Simulation summary

According to r²SCAN, a nitrogen vacancy (V_N) in gallium nitride (GaN) (N↑ − N↓ equivalent to 0 μB at q = +1 and 1 μB at q = 0) (remark: one charge would lose its carrier to a band) has an offset ΔQ of the potential energy curve minima for charge states +1 and 0 of 2.88 amu^½ Å and a maximum atomic displacement between charge states +1 and 0 of 0.15 Å. At the DD-r2SCAN level, a substitutional gold impurity at the hafnium site (Au_Hf) in monoclinic hafnium oxide (space group #14) (total magnetic moment 0 μB for q = +1 and 1 μB for q = 0, metastable configuration at q = 0) (remark: one charge is never the lowest (negative U)) shows an offset ΔQ of the potential energy curve minima for charge states +1 and 0 of 2.26 amu^½ Å and a maximum atomic displacement between charge states +1 and 0 of 0.26 Å. According to HSE06, Rh on Si's site in beta-Si3N4 (space group P63/m) (net spin 1 μB at charge 0 and 2 μB at charge -1) has an offset ΔQ of the potential energy curve minima for charge states 0 and -1 of 1.42 amu^½ Å and a maximum atomic displacement between charge states 0 and -1 of 0.15 Å. According to HISS, a substitutional cadmium impurity at the silicon site (Cd_Si) in alpha-quartz silica (space group #154) (N↑ − N↓ equivalent to 1 μB at q = -1 and 0 μB at q = -2) has an offset ΔQ of the potential energy curve minima for charge states -1 and -2 of 5.87 amu^½ Å and a maximum atomic displacement between charge states -1 and -2 of 0.45 Å. According to HSE06, near-interface O vacancy in SiO2/Si(111) (site in the amorphous SiO2 film, 5.6 Å off interface 2, CN = 2 (Si)) (remark: one site in one model; one charge is only metastable; this method missed its lab check) has a total mass-weighted displacement, +2/+1 of 4.4 amu^½ Å. According to r²SCAN, a gallium–oxygen divacancy (V_Ga–V_O) in monoclinic IGZO (InGaZnO4) (space group #10) (with an ordered cation distribution, O site with local environment 2 Ga + 2 Zn, mean neighbour distance 2.03 Å, net spin moment 1 μB when the charge is +2 and 2 μB when it is +1, in a metastable geometry when it is +1) (remark: one charge is never the lowest (negative U); a lower electronic state was found; one charge would lose its carrier to a band) has an offset ΔQ of the potential energy curve minima for charge states +2 and +1 of 4.03 amu^½ Å and a maximum atomic displacement between charge states +2 and +1 of 0.29 Å. According to DD-r2SCAN, Ga on Hf's site in HfZrO4 (space group Pc) (net spin 1 μB at charge -2 and 0 μB at charge -3) (remark: one charge is never the lowest (negative U); the same atoms are lower as another defect) has an offset ΔQ of the potential energy curve minima for charge states -2 and -3 of 4.96 amu^½ Å and a maximum atomic displacement between charge states -2 and -3 of 0.40 Å. According to HISS, a carbon vacancy (V_C) in 4H-silicon carbide (space group #186) (C(k) site, total magnetization 1 μ_B (q = -1) and 0 μ_B (q = -2)) (remark: one charge is never the lowest (negative U); this level is far from its measurements) has an offset ΔQ of the potential energy curve minima for charge states -1 and -2 of 2.87 amu^½ Å and a maximum atomic displacement between charge states -1 and -2 of 0.42 Å. At the HISS level, Pt on Si's site next to Sn on Si's site in diamond cubic Si (space group Fd-3m) (net spin 0 μB at charge 0 and 1 μB at charge -1) (remark: the spin is unsure) shows an offset ΔQ of the potential energy curve minima for charge states 0 and -1 of 1.82 amu^½ Å and a maximum atomic displacement between charge states 0 and -1 of 0.09 Å.